Simulation summary

formula, symmetry, system, theory, remark, result
α-cristobalite SiO2(101) at a hydroxyl coverage of 4.9 nm⁻² (one OH per silanol Si), -, "reaction Ge-O-H* + ZnEt2 → Ge-O-ZnEt* + C2H6 (next cycle's ligand exchange; following O-H* + GeCl4 → O-GeCl3* + HCl and then O-GeCl3* + H2O → O-GeCl2(OH)* + HCl and then O-GeCl2(OH)* + H2O → O-GeCl(OH)2* + HCl and then O-GeCl(OH)2* + H2O → O-Ge(OH)3* + HCl; the grafted Ge is bonded to one O of the surface), 1.63 nm² cell", transition-state theory on HSE06-D3(BJ)//r2SCAN+rVV10 with a CCSD(T) cluster correction, r2SCAN+rVV10 missed its lab check on barriers, "log10 of the reaction rate per free site (s⁻¹) from the gas phase at 1 Torr and 100 °C 0.7; log10 of the reaction rate per free site (s⁻¹) from the gas phase at 1 Torr and 200 °C 0.6; log10 of the reaction rate per free site (s⁻¹) from the gas phase at 1 Torr and 300 °C 0.7; log10 of the reaction rate per free site (s⁻¹) from the gas phase at 1 Torr and 400 °C 0.7; base-10 log of the elementary-step rate constant, in s⁻¹, from the adsorbed initial state at 100 °C 2.9; base-10 log of the elementary-step rate constant, in s⁻¹, from the adsorbed initial state at 200 °C 5.0"
"amorphous multicomponent oxide with In, Ga and Zn cations in a mole ratio of 2:3:1", -, "O atom (bonded to 1 In, 1 Ga and 1 Zn at 1.84 to 2.06 Å), defect-free, quenched sample 4", HSE06 on r2SCAN geometries, such values missed their lab check; a learned potential made the glass, ¹⁷O quadrupolar coupling constant C_Q 5.84 MHz
bare amorphous Al2O3, -, "etch step PF3(g) → F (on 1 Al) + PF2 (on 1 O) (PF3 breaking its P-F bond), 1.11 nm² cell", rev-vdW-DF2//r2SCAN+rVV10, not checked against measurements; one patch of a glass that a learned potential made, E_a (from the adsorbed state) 0.06 eV; ΔE‡ measured from the separated reactants -0.64 eV; energy barrier for the reverse reaction 1.39 eV
monoclinic hafnium oxide, P21/c, "Sc_{Hf}-Ti_{Hf} pair, charge 0, spin 1/2, about C1 symmetry, nucleus: Sc with 7 O at 2.12 to 2.32 Å, part of the defect, 2.19 Å from the atom with the most spin", PBEsol on HSE06 geometries, "transition-metal guests' couplings missed their lab check; a lower, rearranged state exists", isotropic ⁴⁵Sc hyperfine coupling constant A_iso -8.33 MHz; anisotropic hyperfine constant b of ⁴⁵Sc (A∥ = a + 2b) 0.25 MHz